Compound  Case  Theory  Remark  Result
MoO2(acac)2* → MoO(acac)2* + O* on Mo(110) with 14.3 Al/nm² preadsorbed  1.75 nm² cell, acac: acetylacetonate  r2SCAN+rVV10//rev-vdW-DF2  the same calculation in rev-vdW-DF2 missed its lab check on clean surfaces' barriers; no saddle, as the path falls straight to the products; the top lies below the separated reactants or products  E_max(proposed path) − E(adsorbed reactant) -0.04 eV; energy of the highest point on the proposed path relative to the gas-phase reactant -6.04 eV
dissociation step MoO2(HBr)(NH2)Br(ad) → MoO2(NH2)Br(ad) + HBr(ad) on β-Mo2N(001) with mixed Mo/N termination  -  rev-vdW-DF2  this method missed its lab check; the program warned about an electronic state; no saddle was found on the path  E_max(proposed path) − E(adsorbed reactant) 0.28 eV
elementary step cyclo[C(CH2CH3)(SiH2)CHCHCHCH]* → cyclo[C(CH2CH3)(SiH)CHCHCHCH]* + H* on the Co/Si-terminated CoSi2(110) surface  -  optB88-vdW//rev-vdW-DF2  the same calculation in rev-vdW-DF2 missed its lab check; no saddle was found on the path  E_max(proposed path) − E(adsorbed reactant) 0.16 eV
decomposition of SiBrI* to SiI* and Br* on the Sc/Si-terminated (010) surface of ScSi indexed with c < a < b  -  RPBE//rev-vdW-DF2  no saddle was found on the path; further bonds break past the saddle  E_max(proposed path) − E(adsorbed reactant) 0.14 eV
reaction Al(EtCp)(CH3)2* → Al(CH3)2* + (EtCp)* on Al-terminated NiAl(100)  -  optB88-vdW//rev-vdW-DF2  the same calculation in rev-vdW-DF2 missed its lab check; an adsorbate's ring lies on the surface, and has nearly left its metal; no saddle, as the path falls straight to the products  E_max(proposed path) − E(adsorbed reactant) 0.16 eV
reaction TiCpCl3* → TiCpCl2* + Cl* on Si-terminated C54-TiSi2(111) precovered with 8.8 Cl per nm²  surface cell area 1.36 nm²  optB88-vdW//rev-vdW-DF2  the same calculation in rev-vdW-DF2 missed its lab check on clean surfaces' barriers; the surface itself rearranges; the layer rearranges into a lower form than its reference; the layer has a lower arrangement that the search missed; counts from the reactant's rearranged layer; the top may be too high, as its layer is in a higher form than the reactant's; the search may have missed a lower arrangement of the layer; may include a further rebuilding of the surface; no saddle, and the path may rise further  E_max(proposed path) − E(adsorbed reactant) 2.09 eV
the reaction Hf(NH)F* → Hf(HF)N* on Hf/N-terminated HfN(100)  -  rev-vdW-DF2  this method missed its lab check; probably too high; no saddle, and the path may rise further; a reactant or product has no intact minimum  E_max(proposed path) − E(adsorbed reactant) 3.03 eV
reaction Al(iPr-amd)I2* → Al(iPr-amd)I* + I* on Al/Cu-terminated η2-CuAl(001) (axes b < c < a)  iPr-amd: N,N'-diisopropylacetamidinate  optB88-vdW//rev-vdW-DF2  the same calculation in rev-vdW-DF2 missed its lab check; no saddle, as the path falls straight to the products  E_max(proposed path) − E(adsorbed reactant) 0.03 eV; energy of the highest point on the proposed path relative to the gas-phase reactant -2.13 eV
reaction Al(CH3CH(CH2)CH3)(CH3)* → Al(CH3CH(CH2)CH3)* + CH3* on Al-terminated D023-ZrAl3(110)  -  optB88-vdW//rev-vdW-DF2  the same calculation in rev-vdW-DF2 missed its lab check; no saddle, as the path falls straight to the products; the top lies below the separated reactants or products  E_max(proposed path) − E(adsorbed reactant) -0.02 eV
SiH2Cl2(a) → SiHCl2(a) + H(a) on Si-terminated NbSi2(10-12) predosed to a coverage of 16.3 F atoms/nm²  surface cell area 1.53 nm²  r2SCAN+rVV10//rev-vdW-DF2  the same calculation in rev-vdW-DF2 missed its lab check on clean surfaces' barriers; the surface itself rearranges; the layer rearranges into a lower form than its reference; it may split as it lands; the layer has a lower arrangement that the search missed; counts from the reactant's rearranged layer; may include a further rebuilding of the surface; no saddle, and the path may rise further  E_max(proposed path) − E(adsorbed reactant) 1.47 eV
reaction Al(CH3)3* → Al(CH3)2* + CH3* on the Al/Co termination of CoAl(110) precovered by PF3 at 3.3 per nm²  surface cell area 0.91 nm²  RPBE//rev-vdW-DF2  it may split as it lands; no saddle, as the path falls straight to the products; DFT didn't follow the whole path; the reactant is unbound in this method, so this means little  E_max(proposed path) − E(adsorbed reactant) 0.01 eV
the reaction RhF6* → RhF5* + F* on Rh(111) precovered with 9.9 O per nm²  1.01 nm² cell  RPBE//rev-vdW-DF2  the layer rearranges into a higher form than its reference, and a lower one may exist; the barrier may be too high, as the path starts above the reactants' lowest state; the search may have missed a lower arrangement of the layer; no saddle was found on the path  E_max(proposed path) − E(adsorbed reactant) 1.57 eV
reaction Co(iPr-amd)2* → Co(iPr-amd)* + iPr-amd* on Co/Si-terminated CoSi(100)  iPr-amd: N,N'-diisopropylacetamidinate  RPBE//rev-vdW-DF2  close to its periodic image, so may depend on the cell's size; may be bound too weakly, as this method favours another spin; no saddle was found on the path  E_max(proposed path) − E(adsorbed reactant) 0.00 eV; energy of the highest point on the proposed path relative to the gas-phase reactant -0.25 eV
reaction Ru(CO)2* → Ru(CO)* + CO* on Ru/Si-terminated CsCl-type RuSi(110) precovered with 8.2 SiCl per nm²  surface cell area 0.97 nm²  RPBE//rev-vdW-DF2  the surface itself rearranges; the layer rearranges into a higher form than its reference, and a lower one may exist; the layer has a lower arrangement that the search missed; the barrier may be too high, as the path starts above the reactants' lowest state; the search may have missed a lower arrangement of the layer; the layer is metastable; no saddle was found on the path  E_max(proposed path) − E(adsorbed reactant) 0.69 eV
Al(CH3)2Cl* → Al(CH3)2* + Cl* step on RuAl(100) with Al termination and 3.1 Cp per nm² preadsorbed  surface cell area 1.61 nm²  rev-vdW-DF2  this method missed its lab check on clean surfaces' barriers; the barrier may be far too high, as the top wasn't joined to the reactant; no saddle, as the path falls straight to the products  E_max(proposed path) − E(adsorbed reactant) 0.63 eV
the reaction SiHI2* → SiHI* + I* on Si-terminated TiSi(210) (axes b < c < a)  -  rev-vdW-DF2  this method missed its lab check; a bond is so stretched that an adsorbate may be little more than its pieces; no saddle, as the path falls straight to the products  E_max(proposed path) − E(adsorbed reactant) 0.04 eV
elementary step Al(CH3)3* → Al(CH3)2* + CH3* over the Al termination of Al3Ta(110) in the presence of preadsorbed tantalum (17.9 atoms/nm²)  surface cell area 1.4 nm²  r2SCAN+rVV10//rev-vdW-DF2  the same calculation in rev-vdW-DF2 missed its lab check on clean surfaces' barriers; an adsorbed state may be short-lived; it may split as it lands; no saddle, as the path falls straight to the products  E_max(proposed path) − E(adsorbed reactant) 0.24 eV
the reaction AlH(CH3)2* → AlH(CH3)* + CH3* on Al-terminated γ-TiAl(110) precovered with 17.5 Al per nm²  1.37 nm² cell  rev-vdW-DF2  this method missed its lab check on clean surfaces' barriers; an adsorbed state may be short-lived; the barrier may be far too high, as the top wasn't joined to the reactant; no saddle, as the path falls straight to the products  E_max(proposed path) − E(adsorbed reactant) 0.41 eV
the reaction IrCl(CO)3* → Ir(CO)3* + Cl* on Ir(111) precovered with 5.8 CH3 per nm²  1.03 nm² cell  RPBE//rev-vdW-DF2  an adsorbed state may be short-lived; no saddle, as the path falls straight to the products; the reactant is unbound in this method, so this means little  E_max(proposed path) − E(adsorbed reactant) 0.16 eV
reaction Co(tmeda)Cl* → CoCl* + tmeda* on Co(0001)  tmeda: tetramethylethylenediamine  rev-vdW-DF2  this method missed its lab check; a pose with a barely broken bond is lower; no saddle, and the path may rise further  E_max(proposed path) − E(adsorbed reactant) 1.01 eV